Within DFT (PBEsol), MoAuAl [I4mm] is found to have a resistivity times mean free path, ρλ (mean over directions) of 12.56 10⁻¹⁶ Ω m², a resistivity times mean free path, ρλ (in the basal plane) of 10.08 10⁻¹⁶ Ω m², a resistivity times mean free path, ρλ (along c) of 24.71 10⁻¹⁶ Ω m², a Poisson's ratio (Hill average) of 0.390, a longitudinal speed of sound in a polycrystal of 4.659 km/s and a transverse speed of sound in a polycrystal of 1.976 km/s.
Within DFT (PBEsol), SnSc2Mg [P4/mmm, #123] is found to have a resistivity times mean free path, ρλ (mean over directions) of 15.01 10⁻¹⁶ Ω m², a resistivity times mean free path, ρλ (in the basal plane) of 13.59 10⁻¹⁶ Ω m², a resistivity times mean free path, ρλ (along c) of 19.00 10⁻¹⁶ Ω m², a Poisson's ratio (Hill average) of 0.247, a longitudinal speed of sound in a polycrystal of 5.228 km/s and a transverse speed of sound in a polycrystal of 3.028 km/s.
NiPtMo2 [I4/mmm, #139] was studied in DFT (PBEsol), where its resistivity times mean free path, ρλ (mean over directions) equals 7.454 10⁻¹⁶ Ω m², its resistivity times mean free path, ρλ (in the basal plane) equals 7.229 10⁻¹⁶ Ω m², its resistivity times mean free path, ρλ (along c) equals 7.949 10⁻¹⁶ Ω m² and its Poisson's ratio (Hill average) equals 0.318.
Pd2VLi [P4/mmm, #123] was studied in DFT (PBEsol), where its resistivity times mean free path, ρλ (mean over directions) equals 7.539 10⁻¹⁶ Ω m², its resistivity times mean free path, ρλ (in the basal plane) equals 7.450 10⁻¹⁶ Ω m², its resistivity times mean free path, ρλ (along c) equals 7.724 10⁻¹⁶ Ω m², its Poisson's ratio (Hill average) equals 0.257, its longitudinal speed of sound in a polycrystal equals 4.544 km/s and its transverse speed of sound in a polycrystal equals 2.598 km/s.
AgRuHfY [P4mm, #99] was studied in DFT (PBEsol), where its resistivity times mean free path, ρλ (mean over directions) equals 11.66 10⁻¹⁶ Ω m², its resistivity times mean free path, ρλ (in the basal plane) equals 11.12 10⁻¹⁶ Ω m², its resistivity times mean free path, ρλ (along c) equals 12.92 10⁻¹⁶ Ω m², its Poisson's ratio (Hill average) equals 0.332, its longitudinal speed of sound in a polycrystal equals 4.164 km/s and its transverse speed of sound in a polycrystal equals 2.087 km/s.
SnPd2Ti [P4/mmm, #123] was studied in DFT (PBEsol), where its resistivity times mean free path, ρλ (mean over directions) equals 17.05 10⁻¹⁶ Ω m², its resistivity times mean free path, ρλ (in the basal plane) equals 13.43 10⁻¹⁶ Ω m², its resistivity times mean free path, ρλ (along c) equals 37.02 10⁻¹⁶ Ω m², its Poisson's ratio (Hill average) equals 0.383, its longitudinal speed of sound in a polycrystal equals 4.537 km/s and its transverse speed of sound in a polycrystal equals 1.974 km/s.
Within DFT (PBEsol), In2Cu3Ti [P4/mmm, #123] is found to have a resistivity times mean free path, ρλ (mean over directions) of 13.98 10⁻¹⁶ Ω m², a resistivity times mean free path, ρλ (in the basal plane) of 11.98 10⁻¹⁶ Ω m² and a resistivity times mean free path, ρλ (along c) of 20.99 10⁻¹⁶ Ω m².
BaRhCu2 [R3m] was studied in DFT (PBEsol), where its resistivity times mean free path, ρλ (mean over directions) equals 15.34 10⁻¹⁶ Ω m², its resistivity times mean free path, ρλ (in the basal plane) equals 11.32 10⁻¹⁶ Ω m², its resistivity times mean free path, ρλ (along c) equals 52.98 10⁻¹⁶ Ω m² and its Poisson's ratio (Hill average) equals 0.337.
PtZnAg2 [P4mm] was studied in DFT (PBEsol), where its resistivity times mean free path, ρλ (mean over directions) equals 10.34 10⁻¹⁶ Ω m², its resistivity times mean free path, ρλ (in the basal plane) equals 10.37 10⁻¹⁶ Ω m², its resistivity times mean free path, ρλ (along c) equals 10.29 10⁻¹⁶ Ω m², its Poisson's ratio (Hill average) equals 0.355, its longitudinal speed of sound in a polycrystal equals 4.024 km/s and its transverse speed of sound in a polycrystal equals 1.906 km/s.
Within DFT (PBEsol), PtPd2Li [P4/mmm] is found to have a resistivity times mean free path, ρλ (mean over directions) of 7.982 10⁻¹⁶ Ω m², a resistivity times mean free path, ρλ (in the basal plane) of 8.518 10⁻¹⁶ Ω m², a resistivity times mean free path, ρλ (along c) of 7.088 10⁻¹⁶ Ω m², a Poisson's ratio (Hill average) of 0.326, a longitudinal speed of sound in a polycrystal of 4.522 km/s and a transverse speed of sound in a polycrystal of 2.298 km/s.
Within DFT (PBEsol), Al2PtBa [R-3m, #166] is found to have a resistivity times mean free path, ρλ (mean over directions) of 12.07 10⁻¹⁶ Ω m², a resistivity times mean free path, ρλ (in the basal plane) of 9.526 10⁻¹⁶ Ω m², a resistivity times mean free path, ρλ (along c) of 25.87 10⁻¹⁶ Ω m², a Poisson's ratio (Hill average) of 0.268, a longitudinal speed of sound in a polycrystal of 4.037 km/s and a transverse speed of sound in a polycrystal of 2.272 km/s.
MgMoAu2 [P4/mmm] was studied in DFT (PBEsol), where its resistivity times mean free path, ρλ (mean over directions) equals 9.677 10⁻¹⁶ Ω m², its resistivity times mean free path, ρλ (in the basal plane) equals 7.768 10⁻¹⁶ Ω m², its resistivity times mean free path, ρλ (along c) equals 19.03 10⁻¹⁶ Ω m², its Poisson's ratio (Hill average) equals 0.352, its longitudinal speed of sound in a polycrystal equals 4.076 km/s and its transverse speed of sound in a polycrystal equals 1.946 km/s.
YLaSeP [R3m, #160] was studied in DFT (PBEsol), where its resistivity times mean free path, ρλ (mean over directions) equals 18.60 10⁻¹⁶ Ω m², its resistivity times mean free path, ρλ (in the basal plane) equals 17.42 10⁻¹⁶ Ω m², its Poisson's ratio (Hill average) equals 0.258, its longitudinal speed of sound in a polycrystal equals 5.070 km/s, its transverse speed of sound in a polycrystal equals 2.896 km/s and its elastic Debye temperature equals 329.0 K.
Al2RhZr [P4/mmm, #123] was studied in DFT (PBEsol), where its resistivity times mean free path, ρλ (mean over directions) equals 11.76 10⁻¹⁶ Ω m², its resistivity times mean free path, ρλ (in the basal plane) equals 9.649 10⁻¹⁶ Ω m², its resistivity times mean free path, ρλ (along c) equals 20.86 10⁻¹⁶ Ω m², its Poisson's ratio (Hill average) equals 0.310, its longitudinal speed of sound in a polycrystal equals 6.010 km/s and its transverse speed of sound in a polycrystal equals 3.155 km/s.
Zn2RuY [I4/mmm, #139] was studied in DFT (PBEsol), where its resistivity times mean free path, ρλ (mean over directions) equals 14.06 10⁻¹⁶ Ω m², its resistivity times mean free path, ρλ (in the basal plane) equals 13.32 10⁻¹⁶ Ω m², its resistivity times mean free path, ρλ (along c) equals 15.79 10⁻¹⁶ Ω m², its Poisson's ratio (Hill average) equals 0.369, its longitudinal speed of sound in a polycrystal equals 4.519 km/s and its transverse speed of sound in a polycrystal equals 2.057 km/s.
Within DFT (PBEsol), PdPtNb2 [I4/mmm, #139] is found to have a resistivity times mean free path, ρλ (mean over directions) of 7.585 10⁻¹⁶ Ω m², a resistivity times mean free path, ρλ (in the basal plane) of 7.410 10⁻¹⁶ Ω m², a resistivity times mean free path, ρλ (along c) of 7.960 10⁻¹⁶ Ω m² and a Poisson's ratio (Hill average) of 0.305.
Within DFT (PBEsol), LaHfP2 [R-3m] is found to have a resistivity times mean free path, ρλ (mean over directions) of 15.74 10⁻¹⁶ Ω m², a resistivity times mean free path, ρλ (in the basal plane) of 15.31 10⁻¹⁶ Ω m², a resistivity times mean free path, ρλ (along c) of 16.67 10⁻¹⁶ Ω m², a Poisson's ratio (Hill average) of 0.255, a longitudinal speed of sound in a polycrystal of 5.178 km/s and a transverse speed of sound in a polycrystal of 2.970 km/s.
Within r2SCAN meta-GGA, Co2SrGe2 [I4/mmm, #139] (on the lattice of SrRu2Ge2) is found to have a resistivity times mean free path, ρλ (mean over directions) of 15.09 10⁻¹⁶ Ω m², a resistivity times mean free path, ρλ (in the basal plane) of 13.13 10⁻¹⁶ Ω m² and a resistivity times mean free path, ρλ (along c) of 21.47 10⁻¹⁶ Ω m².
Within DFT (PBEsol), ZrTiSi [P4/nmm] is found to have a resistivity times mean free path, ρλ (mean over directions) of 11.99 10⁻¹⁶ Ω m², a resistivity times mean free path, ρλ (in the basal plane) of 9.977 10⁻¹⁶ Ω m², a resistivity times mean free path, ρλ (along c) of 20.13 10⁻¹⁶ Ω m², an energy relative to the P-62m structure of 20.93 meV/atom and a Poisson's ratio (Hill average) of 0.295.
Within DFT (PBEsol), GaIr2Mo [P4/mmm, #123] is found to have a resistivity times mean free path, ρλ (mean over directions) of 10.23 10⁻¹⁶ Ω m², a resistivity times mean free path, ρλ (in the basal plane) of 10.19 10⁻¹⁶ Ω m², a resistivity times mean free path, ρλ (along c) of 10.32 10⁻¹⁶ Ω m², a Poisson's ratio (Hill average) of 0.297, a longitudinal speed of sound in a polycrystal of 5.357 km/s and a transverse speed of sound in a polycrystal of 2.877 km/s.
Within DFT (PBEsol), Zn2V [P6/mmm, #191] (remark: not the ground state; doubtful) is found to have a resistivity times mean free path, ρλ (mean over directions) of 19.18 10⁻¹⁶ Ω m², a resistivity times mean free path, ρλ (in the basal plane) of 44.76 10⁻¹⁶ Ω m², a resistivity times mean free path, ρλ (along c) of 8.952 10⁻¹⁶ Ω m², a Poisson's ratio (Hill average) of 0.229, a longitudinal speed of sound in a polycrystal of 5.990 km/s and a transverse speed of sound in a polycrystal of 3.552 km/s.
Ru2Ni [P-3m1, #164] was studied in DFT (PBEsol), where its resistivity times mean free path, ρλ (mean over directions) equals 4.356 10⁻¹⁶ Ω m², its resistivity times mean free path, ρλ (in the basal plane) equals 3.857 10⁻¹⁶ Ω m², its resistivity times mean free path, ρλ (along c) equals 5.880 10⁻¹⁶ Ω m², its Poisson's ratio (Hill average) equals 0.284, its longitudinal speed of sound in a polycrystal equals 6.493 km/s and its transverse speed of sound in a polycrystal equals 3.563 km/s.